crystal  space group  case  theory  remark  result
W (110), bare  -  reaction AlCl3 → AlCl2* + Cl* at a full inhibitor layer of (dimethylamino)trimethylsilane (bound by SiMe3(NMe2) → SiC5H14N* + ½ H2; 2.0 per nm²), 10 Pa gas pressure, 1.48 nm² cell  transition-state theory on r²SCAN+rVV10  not checked against measurements; from a constrained structure, not a true saddle; the inhibitors move aside, over an unknown barrier; the top may be a constrained point on the way into the layer; with estimated vibrations  Arrhenius activation energy of the reaction from the adsorbed state (250 °C) 0.78 eV; log10 of the prefactor of the reaction from the adsorbed state in s⁻¹ (250 °C) 12.7; log10 of the rate constant of the reaction from the adsorbed state in s⁻¹ (250 °C) 5.2; log10 of the reaction probability per collision (250 °C) 0.0
CCCCO adsorbed on the Mo (110) facet  -  -  rev-vdW-DF2  this method missed its lab check  formation energy (against CH4(g), H2O(g) and H2(g)) 4.45 eV
hexagonal La2O3  -  hydrogen at an interstitial site neighboring hydrogen at an interstitial site, charge +2, at a 4-fold site of O, C1 but nearly Cs symmetry, local vibrational mode: the 3rd highest of 6, a bend or wag of H across its bond to O  RPBE at r²SCAN's lattice  -  harmonic wavenumber 1166 cm-1
PtSrGe3  I4mm  r2SCAN lattice parameters and atomic positions  LAK  -  mean Fermi velocity 8.34 ×10⁵ m/s
silicon dangling bond with three carbon back bonds near the interface between SiO2 and the polar surfaces of 4H-SiC  -  0.8 Å into the 4H-SiC from interface 1, the Si face, (0001), of 4H-SiC against SiO2, total charge 0, reaction: Si• + HCl → Si-Cl + H  HISS + transition-state theory with a kT/h prefactor  one path at one site in one model; the released atom ends up bonded, not free; an end point may not be fully relaxed; the reactants have a lower arrangement; not checked against measurements  log10 of the zero-point-corrected forward rate per second (at 125 °C) -4.8; log10 of the zero-point-corrected forward rate per second (at 400 °C) 2.7
single gas-phase pair of neutral Si and Os atoms  -  in the lowest electronic state located  scalar-relativistic r²SCAN  -  energy of the next electron configuration found above the lowest (0.3 Å apart) 0.47 eV; energy of the next electron configuration found above the lowest (0.35 Å apart) 0.53 eV; energy of the next electron configuration found above the lowest (0.4 Å apart) 0.31 eV; energy of the next electron configuration found above the lowest (0.6 Å apart) 0.07 eV; energy of the next electron configuration found above the lowest (0.7 Å apart) 0.49 eV; energy of the next electron configuration found above the lowest (0.8 Å apart) 0.47 eV
Ru(CH2CHCH2)2 adsorbed on the Ru (0001) facet  -  -  rev-vdW-DF2  -  net Bader charge on the adsorbate -0.56 e; work function change on adsorption (one adsorbate per 1.02 nm²) -1.18 eV; highest harmonic wavenumber of the adsorbate 3062 cm-1
bis(hexafluoroacetylacetonato)palladium adsorbed on α-cristobalite SiO2(101) with 4.9 single silanols per nm²  -  undissociated, 0.61 molecules/nm²  r²SCAN+rVV10  -  net Bader charge on the adsorbate -0.01 e; vacuum level shift on adsorption -0.52 eV
substitutional Cl on one Si site 3.0 Å below the Si-terminated NiSi2(111) surface  -  -  rev-vdW-DF2  -  height of Cl above the clean surface's top atoms -3.36 Å; displacement of Cl from the lattice site 0.33 Å; distance from Cl to the nearest Ni 2.36 Å; distance from Cl to the nearest Si 2.66 Å; Bader charge of Cl -0.54 e; largest displacement of a host atom 0.19 Å
a-InGaZnO4 (cooling rate 3 K/ps)  -  O atom (bonded to 1 In, 1 Ga and 1 Zn; 3.90 Å from the defect) at interstitial H (charge +1; as a hydroxyl; nearest metals Ga at 2.3 Å, Ga at 2.6 Å, In at 2.8 Å, In at 3.1 Å and In at 3.1 Å)  HSE06 on r²SCAN geometries  such values missed their lab check; a learned potential made the glass  quadrupole coupling C_Q of ¹⁷O 4.71 MHz
the gas-phase dissociative ionization e⁻ + Ti(iPr)Cl3 → TiCl3⁺ + iPr + 2 e⁻  -  -  r²SCAN-D4//ωB97X-D3(BJ)  not checked against measurements  thermochemical threshold energy at 0 K 10.71 eV
Mn substituting for one Ir atom 0.7 Å beneath the stepped Ir(211) surface  -  -  rev-vdW-DF2  -  height of Mn above the clean surface's top atoms -0.64 Å; displacement of Mn from the lattice site 0.08 Å; distance from Mn to the nearest Ir 2.59 Å; Bader charge of Mn 0.82 e; change in the slab's magnetic moment 3.4 μB; largest displacement of a host atom 0.06 Å
the aqueous cleavage of the Si-O bond of SiF3-OB(OH)2 (a cluster model of borosilicate glass) by HF with H3O⁺  -  3 further explicit waters, etchant at 1 mol/L, its parts already together, an alternative to the lowest path found, associative path  LC-ωPBE-D3(BJ)/SMD//B3LYP-D4  this method missed its lab check  Gibbs energy barrier at 25 °C (largest rise from the reactants or any minimum reached first) 52.7 kJ/mol
Y-doped wurtzite Al0.67Sc0.33N with Y on 8.33% of cation sites  -  (0001) thin film under +2% biaxial strain, one quasirandom Al28Sc16Y4N48 supercell, monodomain state  r²SCAN+rVV10  -  clamped-ion piezoelectric constant e33 -0.34 C/m²; internal-strain part of the piezoelectric constant e33 3.66 C/m²; clamped-ion elastic constant C33 327 GPa
freestanding HfO2 membrane with (001) faces and 8 cation layers, derived from the centrosymmetric Pbcn polymorph  -  4.9 x 5.7 x 5.2 Å reference cell for hkl, uncovered surfaces  r²SCAN+rVV10  not checked against measurements  effective coordination number in cation layer 1 (counted from the surface, mean of both faces) 4.6; effective coordination number in cation layer 2 (counted from the surface, mean of both faces) 5.9; effective coordination number in cation layer 3 (counted from the surface, mean of both faces) 5.9; effective coordination number in cation layer 4 (counted from the surface, mean of both faces) 5.9
5-layer stack of BN in Ab Bc Ca Ab Bc stacking  -  anion positions in capital letters, lowest atomic plane first  r²SCAN+rVV10  not checked against measurements  valence band maximum relative to the vacuum above (at K) -5.605 eV; share of the valence band maximum on layer 1 from the bottom 100 %; share of the valence band maximum on layer 2 from the bottom 0.00 %; share of the valence band maximum on layer 3 from the bottom 0.00 %; share of the valence band maximum on layer 4 from the bottom 0.00 %; share of the valence band maximum on layer 5 from the bottom 0.00 %
clean TiN(100) surface  -  reaction GaCl3 → GaCl2* + Cl*, 1.16 nm² surface unit cell  RPBE//r²SCAN+rVV10  r2SCAN+rVV10 missed its lab check on barriers; a higher saddle may lie on the way; other bonds change too; the saddle may be that of another motion  transition-state energy (relative to the separated reactants) -1.40 eV
gas-phase dissociation Zr(tBu)Cl3⁺ → Zr(tBu)Cl2⁺ + Cl  -  -  ωB97M-V//ωB97X-D3(BJ)  not checked against measurements  dissociation energy at 0 K 3.48 eV
sinoite (Si2N2O)  -  vacant nitrogen site neighboring an aluminum dopant on a silicon site, charge 0, atom: O with 1 Si at 1.61 Å and 1 Al at 1.67 Å, 1.7 Å from the defect  PBEsol ΔSCF on r²SCAN geometries  such values missed their lab check  core-level O 1s binding-energy shift (relative to the perfect crystal) -0.63 eV
transition state of the gas-phase protolysis CoCp(CO)2 + HCl → CoCl(CO)2 + CpH  -  reaction path with spin multiplicity 1  ωB97X-D3(BJ)  -  Co-C distance (breaking bond) 2.08 Å; Co-C Mayer bond order (breaking bond) 2.09; H-Cl distance (breaking bond) 1.83 Å; H-Cl Mayer bond order (breaking bond) 0.34; Co-Cl distance (forming bond) 2.99 Å; Co-Cl Mayer bond order (forming bond) 0.25
surface decomposition of WO2F2* to WO2F* + F* on the Si termination of tetragonal-phase WSi2(112)  -  -  r²SCAN+rVV10//rev-vdW-DF2  the same calculation in rev-vdW-DF2 missed its lab check; the barrier may be too low, as DFT didn't follow the whole path  activation barrier from the adsorbed reactant 0.43 eV; energy of the transition state relative to the gas-phase reactant -3.04 eV
otherwise H-covered Si(001)-2×1 with rebonded SB steps  -  reaction GeCl2(g) → GeCl2* (addition to dangling bonds; the Ge atom bridges the two sites) at the two atoms of the upper terrace's last dimer (bare Si and bare Si), 4.73 nm² cell  r²SCAN+rVV10  not checked against measurements  reaction energy (from the separated reactants to the product) -1.91 eV
Ruddlesden-Popper phase Sr3Hf2O7  -  (001)-oriented film under -2% biaxial strain, space group C2/c  DFT (LDA)  not checked against measurements  strain energy relative to the stress-free cell 90.8 meV per formula unit; mean in-plane stress (positive if tensile) -3.0 GPa
gas-phase reaction Rh(acac)(C4H6) → Rh(C4H6) + acac  -  C4H6: butadiene, acac: acetylacetonato  a collision-limit estimate on ωB97M(2)//PBE0-D3(BJ)  not checked against measurements  log10 of an upper bound on the high-pressure rate constant in s⁻¹ (200 °C) -28.5; log10 of an upper bound on the high-pressure rate constant in s⁻¹ (300 °C) -19.8; log10 of an upper bound on the high-pressure rate constant in s⁻¹ (400 °C) -13.6
dissociative attachment of a free electron to an isolated BF molecule producing B and F⁻  -  -  B2GP-PLYP-D3(BJ)//ωB97X-D3(BJ)  not checked against measurements  thermochemical threshold energy at 0 K 4.36 eV
pseudomorphic ruthenium on silver (111)  -  3-ML overlayer  r²SCAN+rVV10  -  work function 4.84 eV; shortest distance from the first layer to substrate Ag 2.85 Å; Bader charge per atom of the first layer -0.02 e; magnitude of the top layer's Hirshfeld spin moment per atom 0.00 μB; top layer's d-band centre relative to the Fermi level -1.43 eV
initially clean (10-10) surface of AlN after 3.2 N per nm² have each been replaced by 3 F  -  removal of one surface atom as AlF3(g), surface unit cell of 0.93 nm²  RPBE//r²SCAN+rVV10  not checked against measurements; an upper bound  removal energy (at the easiest site found, with any ligands taken from the surface) 5.22 eV
surface-fluorinated α-Al2O3(0001), 15.3 F nm⁻²  -  ligand transfer F* + AlCl(CH3)2 → Cl* + AlF(CH3)2, which hands Cl to a top Al atom (originally bonded to 3 O and 3 F; already with 2 Cl in place of as many F), surface unit cell of 1.37 nm²  HSE06-D3(BJ)//r²SCAN+rVV10  not checked against measurements; a surface atom is also pulled from its site  reaction energy (from the separated reactants to the adsorbed products, before desorption) 0.14 eV
reaction Ti(N(CH3)2)2(Cp)* → Ti(N(CH3)2)(Cp)* + N(CH3)2* on Si-terminated C54-TiSi2(111)  -  -  harmonic transition-state theory on rev-vdW-DF2  this method missed its lab check on barriers  log10 of the forward rate constant in s⁻¹ (200 °C) 10.6; log10 of the forward rate constant in s⁻¹ (300 °C) 11.1; log10 of the forward rate constant in s⁻¹ (400 °C) 11.5; log10 of the backward rate constant in s⁻¹ (300 °C, per site at unit coverages) 5.0
second intermediate in the aqueous cleavage of the Si-Si bond of Si(OH)F2-SiH3 (a cluster model of silicon) by HF  -  3 further explicit waters, etchant at 1 mol/L, associative path; at this point: with the bond broken and a new group on the center  B3LYP-D4/C-PCM  -  Si-Si distance (bond to the leaving group) 4.110 Å
orthorhombic antipolar ZrO2 (space group No. 61, Pbca) containing cerium on 6.25% of its cation sites  -  in-plane cell vectors of the polar phase's (001) plane scaled by +1% biaxial strain, own orientation of lowest energy, one special quasi-random Zr30Ce2O64 cell  DFT (LDA)  not checked against measurements  energy relative to the polar Pca21 film -11.5 meV per formula unit
aqueous [VO(O2)(OH)(H2O)2] complex  -  trigonal prismatic, singlet, ligand bound by 2 O; ligand, in any protonation state: peroxide  B3LYP-D4/C-PCM with 12 explicit outer waters  -  mean bond length from V to the ligand's O 1.846 Å; mean bond length from V to oxo 1.608 Å; mean bond length from V to hydroxide 1.840 Å; mean bond length from V to water 2.114 Å; number of hydrogen bonds donated to the outer waters 5; number of hydrogen bonds accepted from the outer waters 5